{"formula": "cubic Sr2AlGeO6", "sg": "Fm-3m", "xc": "r2SCAN meta-GGA", "root-mean-square Fermi velocity [10⁵ m/s]": 2.38, "plasma frequency along a [eV]": 2.32, "plasma frequency along b [eV]": 2.32, "plasma frequency along c [eV]": 2.32}
{"formula": "orthorhombic TiNiGe", "sg": "Pnma", "xc": "r2SCAN meta-GGA", "root-mean-square Fermi velocity [10⁵ m/s]": 2.22}
{"formula": "Ir2Sn3", "sg": "P-3m1", "xc": "r2SCAN meta-GGA", "root-mean-square Fermi velocity [10⁵ m/s]": 7.02}
{"formula": "hexagonal BaNi2Ge", "sg": "P6_3/mmc", "xc": "r2SCAN meta-GGA", "root-mean-square Fermi velocity [10⁵ m/s]": 5.21, "ratio of the middle to the lowest plasma frequency": 5.2}
{"formula": "orthorhombic Lu3HfN4", "sg": "Cmmm", "xc": "r2SCAN meta-GGA", "root-mean-square Fermi velocity [10⁵ m/s]": 10.17, "plasma frequency along a [eV]": 5.32, "plasma frequency along b [eV]": 5.10, "plasma frequency along c [eV]": 5.42}
{"formula": "cubic Cu3Se2S2", "sg": "I2_13", "xc": "r2SCAN meta-GGA", "root-mean-square Fermi velocity [10⁵ m/s]": 1.48, "plasma frequency along a [eV]": 1.31, "plasma frequency along b [eV]": 1.31, "plasma frequency along c [eV]": 1.31}
{"formula": "Nb2S", "sg": "P4/nmm", "xc": "r2SCAN meta-GGA", "root-mean-square Fermi velocity [10⁵ m/s]": 3.81, "plasma frequency along a [eV]": 4.16, "plasma frequency along b [eV]": 4.16, "plasma frequency along c [eV]": 2.33}
{"formula": "orthorhombic Y2Au6Cd", "sg": "Fmmm", "xc": "r2SCAN meta-GGA", "root-mean-square Fermi velocity [10⁵ m/s]": 6.52, "plasma frequency along a [eV]": 4.14, "plasma frequency along b [eV]": 5.32, "plasma frequency along c [eV]": 3.88}
{"formula": "monoclinic PtAl4", "sg": "C2/m", "xc": "r2SCAN meta-GGA", "root-mean-square Fermi velocity [10⁵ m/s]": 5.66, "plasma frequency along a [eV]": 2.07, "plasma frequency along b [eV]": 2.45, "plasma frequency along c [eV]": 1.94}
{"formula": "orthorhombic Ag4CdSn", "sg": "Amm2", "xc": "r2SCAN meta-GGA", "root-mean-square Fermi velocity [10⁵ m/s]": 11.38, "plasma frequency along a [eV]": 7.83, "plasma frequency along b [eV]": 6.73, "plasma frequency along c [eV]": 6.84}
{"formula": "D03 copper(I) antimonide", "xc": "r2SCAN meta-GGA", "root-mean-square Fermi velocity [10⁵ m/s]": 7.14, "plasma frequency along a [eV]": 4.79, "plasma frequency along b [eV]": 4.79, "plasma frequency along c [eV]": 4.79}
{"formula": "Pt2Ag4Ga", "sg": "I4/mmm", "xc": "r2SCAN meta-GGA", "root-mean-square Fermi velocity [10⁵ m/s]": 12.43, "plasma frequency along a [eV]": 7.32, "plasma frequency along b [eV]": 7.32, "plasma frequency along c [eV]": 7.64}
{"formula": "cubic Au4Cd3Zn", "sg": "Im-3m", "xc": "r2SCAN meta-GGA", "root-mean-square Fermi velocity [10⁵ m/s]": 14.89, "plasma frequency along a [eV]": 8.75, "plasma frequency along b [eV]": 8.75, "plasma frequency along c [eV]": 8.75}
{"formula": "rhombohedral Ta3NbC4", "sg": "R-3m", "xc": "r2SCAN meta-GGA", "root-mean-square Fermi velocity [10⁵ m/s]": 8.86, "plasma frequency along a [eV]": 7.67, "plasma frequency along b [eV]": 7.67, "plasma frequency along c [eV]": 7.16}
{"formula": "monoclinic Sr2ZrNbO6", "sg": "C2/m", "xc": "r2SCAN meta-GGA", "root-mean-square Fermi velocity [10⁵ m/s]": 4.66, "plasma frequency along a [eV]": 3.28, "plasma frequency along b [eV]": 3.36, "plasma frequency along c [eV]": 3.14}
{"formula": "tetragonal GaGe2", "sg": "I4_1/amd", "xc": "r2SCAN meta-GGA", "root-mean-square Fermi velocity [10⁵ m/s]": 7.96, "plasma frequency along a [eV]": 5.12, "plasma frequency along b [eV]": 5.12, "plasma frequency along c [eV]": 3.59}